At the LDA level, metallic silver (Ag) (remark: doubtful) shows a density of states within about 0.4 eV of the Fermi level of 0.275 states/eV per atom.

At the RPBE level, a sheet of SeTeW (remark: doubtful) shows an ionization energy of 4.42 eV.